First-principles data

a-SiO2 with an OH site density of 4.1 sites/nm², Mo(CO)6 adsorbed on a full inhibitor layer of trimethoxy(phenyl)silane (bound by SiPh(OMe)3 + H* → SiC8H11O2* + CH4O; 2.1 per nm²), surface cell area 1.45 nm², p = 10 Pa / transition-state theory on optB88-vdW//r2SCAN+rVV10 (remark: not checked against measurements; one patch of a glass that a learned potential made; the slab has a lower form; with estimated vibrations) / log10 of the equilibrium fractional coverage by the intact molecule, ignoring reactions (250 °C) -5.5